Relaxed structures from a DFT study of Ti on Ga's site near the interface of amorphous Al2O3 on amorphous InGaZnO4

They can include metastable forms and reference structures, such as a clean host or a free molecule. Learned potentials proposed many of the starting structures, and made any amorphous part.

A periodic cell (Al52Ga19In20O158TiZn20, charge +1), relaxed in HSE06:
270
Lattice="11 0 0 0 11 0 0 0 25.6374" pbc="T T T"
O 7.592 9.459 0.213
O 0.243 9.852 0.229
Ti 8.227 3.719 0.374
In 2.599 3.955 0.49
Zn 6.776 0.157 0.598
O 5.681 7.243 0.61
Zn 3.557 0.521 0.657
O 8.896 5.251 1.117
Ga 5.7 5.39 1.052
In 10.956 6.097 1.148
In 3.572 7.538 1.076
O 1.391 7.663 1.091
In 9.398 9.045 1.103
O 6.125 3.199 1.166
O 3.856 5.397 1.28
O 3.332 9.756 1.546
O 3.072 2.22 1.605
O 9.046 2.692 1.616
O 0.363 0.871 1.729
Zn 0.023 2.787 1.658
Zn 1.464 9.618 1.809
O 5.587 0.315 2.13
O 0.853 4.429 2.199
O 9.713 7.449 2.522
Ga 5.891 2.053 2.555
O 8.868 10.425 2.654
O 6.392 5.6 2.846
Zn 8.434 5.823 3.018
O 4.364 7.721 3.079
Ga 10.436 0.22 3.166
Ga 2.934 1.993 3.414
In 4.376 9.893 3.395
O 0.487 9.654 3.515
Zn 8.878 2.779 3.593
O 1.162 6.67 3.683
O 7.213 1.875 3.809
O 4.685 2.646 3.848
Zn 5.055 4.67 4.002
Ga 1.376 4.822 3.968
Ga 10.83 7.9 3.951
O 2.974 0.307 4.08
O 9.259 4.512 4.25
Zn 2.968 7.089 4.292
In 6.082 7.378 4.312
O 6.163 9.444 4.335
O 1.722 2.954 4.353
In 7.628 10.877 4.429
O 10.144 1.467 4.45
O 3.249 5.144 4.559
O 7.959 6.921 5.025
Zn 1.714 10.121 5.02
O 3.083 8.793 5.167
Ga 5.739 2.344 5.522
O 6.229 4.139 5.512
Zn 0.147 2.749 5.652
O 10.709 8.021 5.737
O 0.834 4.8 5.848
O 8.941 10.134 5.852
In 8.256 5.003 5.964
O 6.681 0.896 6.085
O 5.137 6.795 6.119
In 2.785 3.947 6.318
O 4.143 2.246 6.541
Zn 0.333 6.439 6.705
In 8.78 8.2 6.697
O 1.005 10.646 6.767
In 3.977 8.251 6.968
In 9.963 0.38 7.141
Zn 2.79 0.841 7.105
O 9.751 2.488 7.136
O 1.5 2.461 7.178
Zn 5.644 5.345 7.399
O 9.44 6.231 7.372
O 4.253 10.334 7.368
O 1.849 7.545 7.601
O 7.446 4.421 7.796
O 7.062 8.772 7.823
In 6.424 10.801 7.807
O 3.979 4.441 7.948
Ga 0.939 9.143 7.869
O 8.394 0.368 8.547
Ga 4.375 2.685 8.524
O 10.213 8.902 8.478
In 8.058 2.554 8.552
O 6.047 1.894 8.666
In 0.247 3.034 8.777
Zn 8.56 5.527 9.02
O 3.326 1.134 9.09
O 4.249 8.264 9.076
O 10.904 0.983 9.316
O 5.935 6.054 9.302
O 2.005 9.69 9.347
Ga 3.905 10.153 9.253
O 9.466 3.83 9.642
Zn 2.279 7.513 9.585
In 6.335 8.097 9.656
O 5.671 10.388 9.922
Zn 1.63 0.488 9.993
O 1.618 3.927 10.015
Ga 10.004 7.972 10.106
O 8.342 7.092 10.219
O 4.478 3.407 10.364
Ga 4.714 5.26 10.397
O 0.483 6.954 10.422
In 9.357 0.241 10.53
Zn 6.014 1.372 10.576
O 7.941 1.779 10.711
O 3.212 6.368 10.799
Ga 2.817 3.032 11.165
O 9.749 9.379 11.329
O 2.078 1.421 11.584
In 1.187 5.358 11.64
In 9.155 3.105 11.71
O 3.431 9.325 11.818
Zn 7.519 6.392 11.994
Ga 4.238 7.487 11.997
O 5.94 8.419 11.994
O 5.421 5.899 12.056
O 5.201 1.22 12.281
O 10.962 3.698 12.314
Zn 5.068 10.306 12.311
O 10.084 1.032 12.483
O 8.102 4.668 12.48
O 2.795 4.207 12.553
Ga 0.885 1.267 12.945
Ga 9.815 8.95 13.149
O 8.321 7.794 13.28
Ga 2.305 9.11 13.287
O 0.554 8.297 13.443
Zn 4.327 4.857 13.45
O 3.247 7.357 13.516
Ga 5.956 2.026 13.7
O 0.559 5.646 13.668
O 7.817 2.212 13.784
Ga 6.699 8.461 13.816
O 1.541 10.772 13.807
O 5.873 3.827 14.037
Al 0.053 4.021 14.112
Al 7.727 4.098 14.102
O 6.275 10.214 14.07
O 0.796 2.4 14.349
O 9.53 10.008 14.627
Al 0.642 7.017 14.682
In 9.302 1.109 14.799
O 9.412 3.843 14.873
O 7.446 5.612 15.075
O 3.106 9.261 15.08
O 5.717 7.627 15.237
O 4.111 5.712 15.349
Al 3.629 7.532 15.325
O 5.325 1.467 15.383
Al 1.936 10.49 15.541
O 10.211 7.298 15.661
Al 6.184 10.948 15.673
O 3.054 3.405 15.786
Al 5.805 5.731 15.841
O 1.973 6.79 15.771
O 0.673 4.267 16.012
Al 8.639 6.542 16.047
Al 1.384 2.523 16.067
Al 2.446 5.056 16.082
Al 9.836 9.039 16.15
O 7.816 0.359 16.227
O 2.236 1.009 16.284
O 8.16 8.289 16.337
O 0.516 9.713 16.315
Al 4.593 2.793 16.385
O 10.494 1.897 16.513
Al 9.785 3.601 16.678
O 5.726 4.139 16.779
O 5.529 9.774 16.793
Al 6.497 8.241 16.932
O 8.932 5.193 17.2
O 8.054 2.865 17.264
O 3.95 7.692 17.298
O 6.636 6.416 17.378
Al 7.26 4.39 17.617
O 2.768 10.223 17.736
Al 7.873 1.2 17.773
O 4.288 1.982 17.906
O 2.491 5.211 17.862
Al 4.201 9.334 17.856
O 1.531 2.599 18.037
Al 1.038 9.64 18.009
Al 2.647 1.089 18.12
Al 2.707 6.891 18.311
O 10.145 9.145 18.379
O 10.329 3.562 18.486
O 1.36 7.996 18.496
O 6.463 0.568 18.646
Al 10.866 1.808 18.595
O 9.292 0.849 18.75
Al 1.137 4.307 18.676
O 6.7 8.524 18.712
O 0.843 0.22 18.799
O 0.134 5.796 18.916
Al 7.196 6.824 19.143
Al 9.448 5.108 19.171
Al 10.688 7.507 19.162
O 7.47 4.819 19.323
O 8.945 6.905 19.273
Al 5.11 1.563 19.445
Al 9.475 10.312 19.583
O 4.546 9.394 19.652
Al 6.366 10.008 19.788
O 3.365 0.943 19.872
O 3.429 6.747 19.934
O 0.413 1.915 20.4
O 5.99 2.889 20.39
O 1.803 4.219 20.396
O 5.952 6.439 20.371
O 8 10.135 20.461
Al 0.936 0.214 20.68
Al 4.816 7.787 20.745
Al 6.191 4.687 20.795
O 2.06 9.797 20.818
O 5.623 0.436 20.907
O 9.767 4.791 20.894
O 0.088 7.646 20.891
Al 3.723 10.524 20.912
Al 2.9 5.468 21.041
O 10.425 10.359 21.027
Al 1.144 2.99 21.522
O 6.157 8.842 21.47
O 4.34 4.593 21.645
Al 10.939 5.999 21.626
Al 6.595 1.808 21.728
Al 1.658 8.213 21.731
O 3.564 8.23 22
O 1.702 6.275 22.068
Al 7.615 9.58 22.084
O 8.272 2.32 22.291
O 7.257 4.832 22.288
Al 9.037 4.154 22.434
O 0.971 0.463 22.496
O 2.579 2.528 22.567
O 0.018 3.654 22.68
O 3.831 10.979 22.703
Al 10.606 10.202 22.818
Al 4.097 3.379 22.91
O 9.061 9.036 22.937
O 7.099 0.086 23.048
O 9.837 6.019 23.008
O 5.585 2.406 23.071
Al 2.418 0.872 23.302
O 0.755 8.834 23.254
O 5.08 6.505 23.532
Al 4.148 7.934 23.618
Al 5.341 10.865 23.632
Al 8.432 1.275 23.74
Al 6.602 5.755 23.661
Al 9.288 7.461 23.767
O 9.931 0.4 24.127
O 7.597 7.152 24.19
O 5.369 9.172 24.198
O 9.188 3.814 24.403
Al 10.992 3.836 24.395
O 4.072 3.462 24.687
O 2.829 8.028 24.745
O 2.105 0.508 24.954
Al 5.72 2.642 24.977
Al 1.038 8.361 24.995
O 5.151 0.83 25.114
O 7.488 1.871 25.116
O 6.592 4.645 25.073
Al 6.557 8.233 25.138
O 0.985 5.026 25.214
O 10.253 7.614 25.248
O 0.432 2.465 25.362
Al 0.384 0.665 25.48

A periodic cell (Al52Ga19In20O158TiZn20, net moment 1 μB), relaxed in HSE06:
270
Lattice="11 0 0 0 11 0 0 0 25.6374" pbc="T T T"
O 7.591 9.46 0.226
O 0.25 9.911 0.238
Ti 8.185 3.64 0.474
In 2.584 3.963 0.489
Zn 6.846 0.201 0.579
O 5.69 7.224 0.605
Zn 3.548 0.541 0.654
Ga 5.719 5.361 1.032
In 3.579 7.53 1.052
O 1.396 7.71 1.099
In 9.408 9.071 1.091
O 6.079 3.189 1.169
O 9.066 5.243 1.151
In 10.98 6.13 1.158
O 3.871 5.395 1.269
O 3.346 9.788 1.55
O 3.12 2.226 1.615
Zn 10.99 2.873 1.657
O 0.412 0.942 1.754
O 9.085 2.62 1.772
Zn 1.472 9.652 1.813
O 5.745 0.275 2.224
O 0.959 4.449 2.179
O 9.697 7.517 2.539
Ga 5.867 2.056 2.562
O 8.862 10.504 2.599
O 6.422 5.585 2.834
Zn 8.489 5.779 2.97
Ga 10.427 0.278 3.146
O 4.357 7.709 3.058
Ga 2.913 2.009 3.412
In 4.35 9.883 3.404
O 0.472 9.701 3.506
Zn 8.88 2.78 3.684
O 1.139 6.695 3.682
O 7.176 1.945 3.859
O 4.667 2.657 3.856
Zn 5.066 4.665 3.973
Ga 1.411 4.85 3.956
Ga 10.815 7.946 3.953
O 2.974 0.329 4.091
O 9.317 4.516 4.299
Zn 2.954 7.107 4.264
In 6.079 7.342 4.297
In 7.516 10.866 4.288
O 1.706 2.976 4.354
O 6.1 9.403 4.381
O 3.27 5.162 4.548
O 10.157 1.403 4.577
O 7.947 6.916 5.045
Zn 1.695 10.159 5.018
O 3.054 8.814 5.132
Ga 5.765 2.362 5.507
O 6.227 4.17 5.516
Zn 0.17 2.887 5.669
O 10.704 8.062 5.742
O 8.837 10.076 5.699
O 0.891 4.861 5.857
In 8.264 5.017 5.978
O 6.685 0.888 6.052
O 5.114 6.814 6.118
In 2.826 3.99 6.33
O 4.172 2.283 6.552
Zn 0.341 6.488 6.711
In 8.765 8.207 6.681
O 0.931 10.701 6.735
In 9.869 0.487 6.753
In 3.946 8.28 6.94
Zn 2.786 0.892 7.098
O 9.77 2.575 7.098
O 1.53 2.508 7.182
O 4.231 10.367 7.321
Zn 5.653 5.376 7.395
O 9.454 6.241 7.378
O 1.829 7.621 7.592
O 7.444 4.429 7.806
O 7.078 8.786 7.836
In 6.459 10.808 7.771
Ga 0.888 9.22 7.867
O 4.002 4.466 7.977
O 8.49 0.408 8.395
In 8.089 2.557 8.536
Ga 4.411 2.7 8.531
O 10.187 8.889 8.481
O 6.079 1.894 8.664
In 0.268 3.03 8.792
Zn 8.574 5.517 9.021
O 3.35 1.15 9.095
O 4.238 8.3 9.051
Ga 3.914 10.191 9.199
O 5.926 6.083 9.297
O 2.001 9.727 9.327
O 10.979 1.063 9.447
O 9.471 3.819 9.645
Zn 2.271 7.562 9.572
In 6.32 8.118 9.657
O 5.695 10.394 9.863
O 1.655 3.915 10.024
Zn 1.68 0.497 10.061
Ga 9.999 7.935 10.077
O 8.337 7.072 10.218
In 9.401 0.197 10.415
O 4.5 3.417 10.371
Ga 4.701 5.275 10.378
O 0.487 6.942 10.406
Zn 6.049 1.327 10.569
O 7.98 1.701 10.673
O 3.211 6.398 10.777
Ga 2.847 3.022 11.185
O 9.751 9.365 11.282
In 1.192 5.343 11.617
O 2.152 1.404 11.661
In 9.168 3.034 11.709
O 3.389 9.343 11.847
O 5.422 5.917 12.043
Zn 7.511 6.344 11.971
Ga 4.216 7.502 11.99
O 5.899 8.453 11.976
O 5.215 1.216 12.271
O 10.961 3.688 12.292
O 8.094 4.615 12.446
Zn 5.013 10.317 12.362
O 10.093 1.02 12.526
O 2.816 4.231 12.541
Ga 0.9 1.242 12.977
Ga 9.794 8.921 13.084
O 8.288 7.779 13.229
Ga 2.278 9.109 13.322
Zn 4.342 4.875 13.443
O 0.532 8.275 13.426
O 3.245 7.352 13.518
O 0.572 5.621 13.645
Ga 5.943 2.02 13.708
O 7.802 2.193 13.775
Ga 6.673 8.445 13.791
O 1.497 10.745 13.882
O 5.87 3.822 14.028
Al 0.054 4.004 14.09
Al 7.729 4.081 14.082
O 6.241 10.196 14.079
O 0.862 2.431 14.332
O 9.494 9.976 14.553
Al 0.628 6.984 14.657
In 9.295 1.083 14.768
O 9.413 3.833 14.849
O 7.438 5.594 15.055
O 3.07 9.23 15.108
O 5.716 7.611 15.231
O 4.108 5.694 15.348
Al 3.616 7.506 15.33
O 5.319 1.454 15.392
O 10.174 7.254 15.599
Al 1.903 10.441 15.633
O 1.954 6.767 15.75
Al 6.173 10.93 15.684
O 3.048 3.388 15.807
Al 5.804 5.703 15.841
O 0.66 4.255 16.025
Al 9.801 8.996 16.022
Al 1.371 2.509 16.068
Al 2.435 5.04 16.077
Al 8.615 6.505 16.062
O 7.82 0.313 16.215
O 2.21 0.992 16.304
O 8.163 8.271 16.341
Al 4.575 2.764 16.414
O 0.427 9.678 16.371
O 10.484 1.876 16.459
Al 9.778 3.573 16.665
O 5.718 4.113 16.787
O 5.504 9.75 16.794
Al 6.491 8.225 16.933
O 8.047 2.817 17.233
O 8.911 5.152 17.193
O 3.934 7.66 17.287
O 6.646 6.399 17.365
Al 7.261 4.334 17.622
O 2.695 10.163 17.695
Al 7.878 1.159 17.767
O 2.489 5.204 17.849
Al 4.155 9.309 17.836
O 4.258 1.939 17.924
O 1.505 2.587 18.044
Al 2.6 1.052 18.14
Al 0.954 9.587 18.085
Al 2.703 6.871 18.327
O 10.297 3.522 18.487
O 1.348 7.946 18.548
O 6.459 0.542 18.627
Al 10.86 1.8 18.642
O 10.175 9.102 18.582
Al 1.13 4.306 18.651
O 6.719 8.499 18.706
O 0.839 0.219 18.822
O 9.298 0.827 18.753
O 0.098 5.75 18.894
Al 7.186 6.792 19.147
Al 9.437 5.055 19.218
O 7.452 4.747 19.328
O 8.923 6.838 19.325
Al 10.675 7.443 19.276
Al 5.086 1.509 19.461
O 4.523 9.344 19.614
Al 9.458 10.316 19.653
Al 6.35 9.971 19.779
O 3.306 0.881 19.876
O 3.437 6.739 19.938
O 1.856 4.251 20.348
O 5.922 6.385 20.331
O 0.43 1.935 20.439
O 5.964 2.803 20.433
O 7.965 10.176 20.486
Al 0.943 0.215 20.712
Al 4.824 7.765 20.729
Al 6.133 4.622 20.776
O 2.015 9.761 20.824
O 5.538 0.353 20.857
O 9.758 4.712 20.946
Al 3.712 10.454 20.929
O 0.085 7.479 21
Al 2.932 5.481 21.059
O 10.407 10.402 21.087
O 6.181 8.78 21.43
Al 1.276 3.01 21.482
O 4.355 4.57 21.632
Al 6.588 1.659 21.792
Al 0.044 5.786 21.814
Al 1.631 8.185 21.761
O 3.587 8.295 21.975
O 1.813 6.301 22.147
Al 7.57 9.617 22.111
O 8.246 2.344 22.224
O 7.167 4.867 22.278
Al 8.847 4.207 22.392
O 0.979 0.481 22.52
O 2.669 2.463 22.498
O 0.435 3.992 22.647
O 3.826 10.938 22.731
Al 4.124 3.364 22.907
Al 10.581 10.255 22.868
O 6.956 0.1 22.957
O 9.032 9.081 22.977
O 5.592 2.397 23.095
O 9.78 5.956 23.085
Al 2.441 0.863 23.301
O 0.737 8.869 23.268
O 5.01 6.504 23.517
Al 4.128 7.962 23.603
Al 6.535 5.778 23.669
Al 5.324 10.857 23.676
Al 8.72 1.761 23.846
Al 9.268 7.473 23.76
O 9.983 0.535 24.167
O 9.271 3.562 24.169
O 7.566 7.161 24.172
O 5.361 9.16 24.22
Al 0.051 3.935 24.336
O 4.048 3.452 24.68
O 2.819 8.073 24.743
O 2.115 0.558 24.962
Al 5.713 2.651 24.974
O 6.57 4.627 25.035
Al 1.026 8.402 25.002
O 7.489 1.89 25.126
O 5.159 0.828 25.163
O 1.001 5.114 25.217
O 10.25 7.665 25.232
Al 6.559 8.242 25.155
O 0.485 2.565 25.357
Al 0.411 0.741 25.503

A periodic cell (Al52Ga19In20O158TiZn20, charge -1), relaxed in HSE06:
270
Lattice="11 0 0 0 11 0 0 0 25.6374" pbc="T T T"
O 7.596 9.465 0.158
O 0.271 9.89 0.173
Ti 8.199 3.691 0.398
In 2.571 3.959 0.455
Zn 6.871 0.182 0.634
O 5.673 7.241 0.561
Zn 3.548 0.554 0.669
O 8.92 5.224 0.982
Ga 5.689 5.394 1.01
In 3.566 7.547 1.045
In 9.411 9.064 1.024
O 6.144 3.211 1.139
O 1.391 7.705 1.069
O 3.846 5.401 1.21
In 10.969 6.136 1.177
O 3.336 9.802 1.539
O 3.096 2.248 1.61
O 9.055 2.701 1.603
Zn 0.04 2.833 1.643
O 0.336 0.921 1.687
Zn 1.46 9.637 1.792
O 0.889 4.457 2.161
O 5.767 0.296 2.259
O 8.806 10.526 2.448
O 9.665 7.464 2.473
Ga 5.888 2.098 2.558
O 6.393 5.578 2.778
Zn 8.405 5.873 3.027
O 4.295 7.694 3.039
Ga 10.37 0.227 3.091
Ga 2.888 2.038 3.423
In 4.264 9.875 3.44
O 0.422 9.679 3.458
Zn 8.928 2.821 3.623
O 1.09 6.696 3.62
O 7.254 1.987 3.761
O 4.656 2.668 3.833
Ga 10.762 7.932 3.933
Zn 5.04 4.686 3.971
Ga 1.363 4.861 3.957
O 2.892 0.345 4.062
In 7.401 10.881 4.146
O 9.34 4.567 4.204
O 1.639 2.999 4.317
Zn 2.896 7.107 4.26
In 5.999 7.336 4.316
O 6.025 9.386 4.367
O 10.165 1.434 4.452
O 3.236 5.17 4.534
O 7.909 6.873 4.957
Zn 1.621 10.179 5.03
O 2.985 8.827 5.106
Ga 5.682 2.411 5.527
O 6.225 4.183 5.477
O 8.787 10.065 5.48
Zn 0.182 2.964 5.698
O 10.639 8.085 5.716
O 6.529 0.863 5.905
O 0.885 4.937 5.862
In 8.299 4.973 5.961
O 5.046 6.835 6.138
In 2.811 4.105 6.407
In 9.792 0.551 6.484
O 4.115 2.358 6.576
In 8.66 8.224 6.556
O 0.855 10.758 6.732
Zn 0.295 6.55 6.752
In 3.858 8.312 6.944
O 9.702 2.648 6.973
Zn 2.719 0.963 7.13
O 1.499 2.589 7.207
O 4.14 10.415 7.312
Zn 5.665 5.44 7.417
O 9.403 6.307 7.366
O 1.738 7.714 7.631
In 6.357 10.833 7.668
O 7.415 4.458 7.787
O 7.055 8.83 7.794
Ga 0.834 9.335 7.944
O 4.024 4.522 8.036
O 8.431 0.447 8.122
In 8.082 2.571 8.481
O 6.073 1.895 8.641
Ga 4.413 2.736 8.573
O 10.144 9.077 8.678
In 0.249 3.061 8.834
Zn 8.549 5.535 9.014
O 4.198 8.345 9.047
O 3.317 1.21 9.132
Ga 3.877 10.247 9.204
O 5.946 6.136 9.316
O 1.977 9.801 9.385
O 10.937 1.147 9.608
O 9.421 3.801 9.626
Zn 2.279 7.622 9.6
In 6.312 8.173 9.648
O 5.674 10.408 9.828
O 1.706 3.915 10.024
In 9.352 10.903 9.952
Zn 1.644 0.545 10.166
Ga 10.01 7.916 10.178
O 8.356 7.058 10.258
O 4.547 3.441 10.399
Ga 4.724 5.302 10.384
O 0.525 6.955 10.438
Zn 6.132 1.263 10.56
O 8.081 1.486 10.595
O 3.237 6.431 10.791
Ga 2.889 3.022 11.195
O 9.78 9.384 11.346
In 1.256 5.356 11.607
In 9.194 2.844 11.68
O 2.183 1.431 11.757
O 3.381 9.357 11.899
Zn 7.557 6.255 11.971
Ga 4.234 7.524 12.012
O 5.892 8.493 11.996
O 5.458 5.935 12.059
O 10.943 3.728 12.177
O 5.263 1.226 12.268
O 8.134 4.498 12.428
Zn 5.015 10.335 12.393
O 2.853 4.252 12.535
O 10.149 1.171 12.866
Ga 0.976 1.301 13.124
Ga 9.797 8.912 13.125
O 8.303 7.732 13.248
Zn 4.363 4.902 13.444
Ga 2.284 9.112 13.369
O 3.27 7.339 13.548
O 0.554 8.262 13.477
Ga 5.935 2.038 13.729
O 0.63 5.579 13.698
Ga 6.689 8.43 13.776
O 7.78 2.185 13.871
Al 0.002 3.982 13.92
O 1.531 10.761 13.961
O 5.874 3.842 14.054
Al 7.766 4.043 14.087
O 6.262 10.181 14.096
O 1.02 2.628 14.378
O 9.493 9.918 14.614
Al 0.665 6.958 14.691
In 9.301 1.042 14.818
O 9.489 3.864 14.865
O 7.476 5.555 15.069
O 3.098 9.216 15.147
O 5.746 7.591 15.239
O 5.314 1.437 15.41
O 4.135 5.686 15.382
Al 3.652 7.494 15.35
O 10.213 7.214 15.639
Al 1.941 10.43 15.694
Al 6.19 10.919 15.688
Al 5.836 5.659 15.837
O 1.986 6.753 15.795
O 3.074 3.395 15.891
Al 1.397 2.532 16.138
Al 8.649 6.47 16.07
Al 9.832 8.952 16.069
O 7.829 0.282 16.249
Al 2.495 5.047 16.154
O 2.229 0.998 16.34
O 0.71 4.261 16.425
O 8.194 8.221 16.384
O 0.46 9.651 16.405
O 10.532 1.871 16.455
Al 4.594 2.738 16.451
Al 9.845 3.57 16.688
O 5.743 4.078 16.805
O 5.532 9.74 16.805
Al 6.506 8.197 16.93
O 8.073 2.787 17.233
O 8.921 5.125 17.218
O 3.971 7.663 17.316
O 6.647 6.371 17.374
Al 7.285 4.296 17.625
O 2.718 10.153 17.716
Al 7.895 1.14 17.785
Al 4.19 9.311 17.85
O 2.599 5.214 17.923
O 4.28 1.906 17.96
O 1.53 2.533 18.134
Al 0.978 9.564 18.113
Al 2.62 1.034 18.177
Al 2.749 6.883 18.362
O 10.276 3.478 18.537
Al 1.107 4.317 18.494
O 1.373 7.931 18.585
O 10.184 9.07 18.577
O 6.478 0.52 18.654
Al 10.879 1.784 18.694
O 6.728 8.48 18.713
O 9.317 0.8 18.764
O 0.084 5.744 18.842
O 0.844 0.183 18.86
Al 7.192 6.77 19.139
Al 9.445 5.033 19.208
O 7.453 4.718 19.333
O 8.923 6.818 19.343
Al 10.677 7.414 19.268
Al 5.101 1.471 19.489
O 4.55 9.335 19.632
Al 9.48 10.287 19.651
Al 6.374 9.951 19.787
O 3.333 0.836 19.915
O 3.455 6.756 19.986
O 1.795 4.276 20.332
O 5.94 6.371 20.34
O 5.979 2.784 20.438
O 0.415 1.887 20.491
O 7.99 10.152 20.492
Al 0.95 0.179 20.735
Al 6.146 4.605 20.758
Al 4.854 7.75 20.751
O 2.01 9.722 20.821
O 5.586 0.334 20.893
O 9.761 4.705 20.937
Al 2.925 5.451 21.035
O 0.094 7.433 20.994
Al 3.712 10.39 20.962
O 10.415 10.36 21.097
Al 1.26 3.021 21.456
O 6.21 8.765 21.451
O 4.354 4.539 21.608
Al 1.639 8.147 21.748
Al 6.611 1.658 21.777
Al 0.058 5.751 21.796
O 3.61 8.344 21.971
Al 7.596 9.609 22.118
O 8.268 2.359 22.226
O 1.832 6.275 22.159
O 7.171 4.844 22.273
Al 8.862 4.206 22.383
O 1 0.41 22.546
O 2.649 2.465 22.489
O 0.382 3.952 22.649
O 3.847 10.953 22.742
Al 4.127 3.337 22.884
Al 10.596 10.207 22.871
O 7.031 0.119 22.984
O 9.049 9.051 22.981
O 5.595 2.36 23.088
O 9.775 5.906 23.083
O 0.735 8.807 23.249
Al 2.452 0.863 23.299
O 5.016 6.517 23.462
Al 6.534 5.782 23.638
Al 4.142 7.981 23.593
Al 9.276 7.436 23.744
Al 5.356 10.887 23.675
Al 8.674 1.674 23.819
O 9.979 0.511 24.148
O 7.568 7.152 24.147
O 5.376 9.178 24.189
O 9.245 3.535 24.257
Al 0.04 3.926 24.342
O 4.062 3.444 24.659
O 2.832 8.071 24.725
O 2.136 0.568 24.961
Al 5.716 2.632 24.968
O 6.583 4.643 25.021
Al 1.039 8.372 24.98
O 7.493 1.898 25.116
Al 6.561 8.247 25.119
O 5.179 0.827 25.183
O 0.967 5.121 25.213
O 10.251 7.624 25.218
O 0.519 2.555 25.328
Al 0.417 0.723 25.462
